First-principles data

| Compound | Symmetry | Case | Method | Remark | Result |
|---|---|---|---|---|---|
| cubic indium(III) phosphide | F-43m, cubic | interstitial In, lowest-energy configuration for each charge state | HSE06 | - | formation energy change ΔE_form at the VBM for defect charge +3 and a -1.5% hydrostatic change in cell volume 223 meV; formation energy change ΔE_form at the VBM for defect charge +3 and a +1.5% hydrostatic change in cell volume -215 meV; strain-induced shift in formation energy under -2% in-plane biaxial strain on (001), q = +3, EF = E_VBM 496 meV; strain-induced shift in formation energy under +2% in-plane biaxial strain on (001), q = +3, EF = E_VBM 109 meV; strain-induced shift in formation energy for charge state q = +3 with EF at the valence band maximum, uniaxial stress along [110], ε = -1% 221 meV; strain-induced shift in formation energy for charge state q = +3 with EF at the valence band maximum, uniaxial stress along [110], ε = +1% 29 meV |
| HCOOH adsorbed on Ru(0001) precovered with 0.6 cymene per nm² | - | 1.59 nm² cell, cymene: p-cymene | rev-vdW-DF2 | this method missed its lab check on clean surfaces; the clean surface's cell may differ in width | E_ads − E_ads(clean surface), positive if weaker 0.05 eV |
| amorphous In-Zn oxide (In:Zn = 1:5) | - | O atom (bonded to 4 Zn; 3.96 Å from the defect) at interstitial H (charge +1; as a hydroxyl; nearest metals Zn at 2.2 Å, Zn at 2.4 Å, Zn at 2.6 Å, Zn at 2.7 Å and In at 2.8 Å) | r2SCAN | such values missed their lab check; a learned potential made the glass | C_Q (e²qQ/h) of ¹⁷O -1.55 MHz; EFG asymmetry parameter η 0.88 |
| isolated In adatom at the A-type step (square microfacet) of Os(0001) | - | - | RPBE | - | adsorption energy difference between the foot of the step and the terrace (step minus terrace, negative if the step is favored) -0.874 eV |
| monoclinic zirconium oxide | - | complex formed by a Ge dopant on a Zr site and a Ti dopant on a Zr site, lowest-energy configuration for each charge state | DD-r2SCAN | the pair may not be bound; not checked against measurements | relaxation volume (charge state -3, electron reservoir at the VBM) 12.7 Å3; relaxation volume for q = -3, EF at the CBM 11.7 Å3 |
| reaction W((CH3)3CN)2(N(CH3)2)2(g) + 5 chd(g) → W(s) + 5 cyclo[CH2CH2CH2CH2CHCH](g) + 2 CH3C(CH2)CH3(g) + 4 HCN(g) | - | chd: 1,3-cyclohexadiene | RPBE//rev-vdW-DF2 | this method missed its lab check, putting depositions too far uphill | electronic energy of reaction 1.36 eV; reaction Gibbs energy at 200 °C with all gaseous species at partial pressures of 1 bar -2.52 eV; reaction Gibbs energy at 300 °C with all gaseous species at partial pressures of 1 bar -3.26 eV; reaction Gibbs energy at 400 °C with all gaseous species at partial pressures of 1 bar -3.99 eV |
| clean rutile TiO2 (110) surface | - | ordered monolayer of the sulfonic acid C12H26O3S (R-SO3H → RSO3* + H*, R = dodecyl, H* on a surface anion), 3.49 molecules/nm², 2 per cell | BEEF-vdW on rev-vdW-DF2 geometries | not checked against measurements; sensitive to the slab's thickness | SAM formation energy per molecule vs the unfunctionalized surface and gas-phase precursor (negative if exothermic) -2.16 eV |
| α-quartz SiO2 | P3221 | Mg on Si's site next to S on O's site, charge -1, spin 1/2, about C1 symmetry, nucleus: O with 2 Si at 1.61 Å, 3.08 Å from the atom with the most spin | HSE06 | - | ¹⁷O A_iso -2.44 MHz; anisotropic ¹⁷O hyperfine coupling constant b (A∥ = a + 2b) -1.69 MHz; e²qQ/h for ¹⁷O -5.12 MHz; EFG asymmetry parameter η 0.17; Voronoi spin population of the atom 0.010 electrons; p-orbital spin population in the atom's PAW sphere 0.007 electrons |
| molybdenum interstitial in amorphous Na2Si2O5 | - | defect charge +3, energetically preferred site of each cell, arithmetic mean over cells | r2SCAN | a learned potential made the glass | Bader partial charge of molybdenum 1.93 e; net spin moment 3 μ_B |
| gas-phase reaction TiPhCl3 → TiCl3 + Ph | - | - | a collision-limit estimate on ωB97M(2)//PBE0-D3(BJ) | not checked against measurements | log10 of an upper bound on the high-pressure rate constant in s⁻¹ at 200 °C -10.3; log10 of an upper bound on the high-pressure rate constant in s⁻¹ at 400 °C -1.6 |
| amorphous InZnO_x (In/Zn = 1/3) | - | In atom (bonded to 6 O; to 5 O without the defect; 3.58 Å from the defect) at an O vacancy holding two H (charge 0; as two H on metals; the missing O was bonded to 3 In and 1 Zn; nearest metals In at 1.7 Å, Zn at 2.3 Å, In at 2.4 Å, In at 2.7 Å and In at 3.6 Å) | r2SCAN | such values missed their lab check, which had only other elements; a learned potential made the glass; the sign means little, as η is near 1 | ¹¹⁵In C_Q 227 MHz; EFG asymmetry parameter η 0.99 |
| ordered Hf0.5Zr0.5O2 | Pc, monoclinic | complex formed by an Al dopant on a Hf site and a Sc dopant on a Hf site, polar orthorhombic phase, Hf and Zr in alternate (001) planes, charge -1, spin 1/2, about C1 symmetry, nucleus: Zr with 7 O at 2.02 to 2.33 Å, 2.33 Å from the atom with the most spin | PBEsol on HSE06 geometries | this charge is never the stable one | ⁹¹Zr quadrupole coupling constant CQ -41.1 MHz; Voronoi spin population of the atom -0.006 electrons |
| amorphous In-Ga-Zn oxide (In:Ga:Zn = 5:1:6) | - | O atom (bonded to 4 In; to 3 In without the defect; 3.47 Å from the defect) at an O vacancy with one H 3.7 Å away (charge -1; as H on metal; the missing O was bonded to 2 In and 2 Zn; the metals nearest to the vacant site are Zn at 1.8 Å, In at 2.0 Å, Zn at 2.3 Å, In at 2.7 Å and In at 3.4 Å) | HSE06 on r2SCAN geometries | such values missed their lab check; a learned potential made the glass; it may ionize in a larger cell; metals trap two of the electrons, and in HSE06 such forms are almost never as stable as charge +1 | C_Q (e²qQ/h) of ¹⁷O 2.94 MHz |
| beta-Si3N4 | P63/m | vacancy of N next to interstitial H, on the N site with 3 Si neighbours at a mean 1.73 Å, net spin 0 μB at charge 0 and 1 μB at charge -1, in a metastable form at charge -1 | DD-r2SCAN + one-dimensional multiphonon theory with HSE06 coupling | one charge is never the lowest (negative U); such values missed their lab check badly, and real capture can be far faster | direct nonradiative multiphonon electron capture cross section at room temperature, initial charge state 0 1.8e-17 cm² |
| bixbyite indium sesquioxide | Ia-3, cubic | complex formed by a Ga dopant on an In site and a N dopant on an O site, C1 geometry, q = +2 | PBEsol at r2SCAN's lattice | - | bond length r(N–O) in the defect centre 1.351 Å |
| H substituting for one Si atom at a depth of 1.4 Å in Si-terminated RhSi(011) (MnP structure) | - | b<a<c, H to one side of the vacancy, vacancy creation included | r2SCAN+rVV10 on rescaled rev-vdW-DF2 geometries | the same calculation in rev-vdW-DF2 missed its lab check on pure metals | H-for-Si substitution energy vs. ½ H2(g) and bulk Si 2.46 eV; E_segr from a like site at 4.2 Å depth to this site (negative if exothermic) -0.15 eV |
| tantalum disilicide (TaSi2) | P6_222, hexagonal | vacancy-mediated Fe diffusion, Ta-site substitutional–vacancy pair, vacancy also on the Ta site | r2SCAN | not checked against measurements | binding energy of the solute–vacancy pair (positive values mean binding) 0.14 eV |
| amorphous Ga-Zn oxide (Ga:Zn = 2:1) | - | O atom (bonded to 1 Ga and 2 Zn; 3.44 Å from the defect) at an O vacancy (charge 0; the missing O was bonded to 2 Ga and 1 Zn; nearest metals Ga at 1.6 Å, Zn at 1.8 Å, Ga at 2.3 Å, Ga at 2.5 Å and Zn at 3.4 Å) | HSE06 on r2SCAN geometries | such values missed their lab check; a learned potential made the glass | C_Q (e²qQ/h) of ¹⁷O 4.66 MHz |
| amorphous In-Ga oxide (In:Ga = 3:1) | - | O atom (of those within 4 Å) whose 1s level changes most at an O vacancy (charge 0) | r2SCAN | such values missed their lab check; a learned potential made the glass; some sites may ionize in a larger cell; some sites aren't minima in HSE06; some sites include a lasting rearrangement of the glass | ¹⁷O C_Q magnitude (mean of 28 sites) 3.86 MHz; min abs(C_Q) of ¹⁷O over 28 sites 1.17 MHz; greatest magnitude of C_Q = e²qQ/h for ¹⁷O among 28 sites 6.86 MHz; 1σ variation over 28 sites in the unsigned ¹⁷O NMR quadrupolar coupling C_Q 1.68 MHz; mean magnitude of the ¹⁷O quadrupolar coupling constant C_Q over the 10 sites coordinated by 2 In and 1 Ga 5.06 MHz; mean magnitude of the ¹⁷O quadrupolar coupling constant C_Q over the 3 sites coordinated by 2 In and 2 Ga 2.42 MHz |
| CF2O on Rh(100) | - | - | optB88-vdW//rev-vdW-DF2 | the same calculation in rev-vdW-DF2 missed its lab check on binding energies; some starts fell apart, so it may be short-lived | adsorption Gibbs free energy ΔG_ads(T, p) at T = 200 °C and p = 10 Pa, harmonic approximation 0.47 eV; adsorption Gibbs free energy ΔG_ads(T, p) at T = 300 °C and p = 10 Pa, harmonic approximation 0.74 eV; adsorption Gibbs free energy ΔG_ads(T, p) at T = 400 °C and p = 10 Pa, harmonic approximation 1.00 eV |
| monolayer SnS2 on a polar monolayer of CuBiP2S6 | - | √3×√3 on 1×1 cells, rotated by 30°, the polar layer strained to fit, the polar layer's dipole towards SnS2, which lies on its side with the Cu | rev-vdW-DF2 | not checked against measurements | VBM relative to the vacuum level above -6.187 eV; CB edge position vs. top vacuum level -5.435 eV |
| diamond cubic silicon | - | complex formed by substitutional Te and substitutional Te, charge +1, spin 1/2, about C3v symmetry, nucleus: Si with 4 Si at 2.35 to 2.36 Å, 5.73 Å from the atom with the most spin, mean of 6 alike | PBEsol on HSE06 geometries | probably depends on the cell's size | Voronoi spin population of the atom 0.005 electrons |
| reaction CoCp2* + H* → Co(Cp)* + CpH* on Co(0001) | - | - | optB88-vdW//rev-vdW-DF2 | the same calculation in rev-vdW-DF2 missed its lab check; the path may rise further; a lower path, on which other bonds change too, may exist; an H atom lies under the surface at this top, so a lower path may exist; only an estimate, as no saddle converged | transition-state energy relative to the separately adsorbed reactants 1.57 eV |
| amorphous phase of In-Ga-Zn-O with 1:1:2 cation stoichiometry | - | Ga atom (neighbours O at 1.87, 1.89, 1.91 and 2.17 Å; H at 1.69 Å; nearest metal Zn at 2.93 Å; 1.69 Å from the defect) at an O vacancy with one H 2.4 Å away (charge -1; as H on metal; the missing O was bonded to 1 In, 1 Ga and 2 Zn; the metals nearest to the vacant site are Zn at 1.5 Å, Zn at 1.6 Å, In at 2.0 Å, Ga at 3.0 Å and Ga at 3.6 Å) | LAK ΔSCF on r2SCAN geometries | not checked against measurements; a learned potential made the glass; it may ionize in a larger cell; metals trap two of the electrons, and in HSE06 such forms are almost never as stable as charge +1; includes a lasting rearrangement of the glass; without the cell's charged background, about 0.2 eV higher per unit of positive charge | EB(Ga 2p) − ⟨EB(Ga 2p, defect-free film)⟩ -0.25 eV |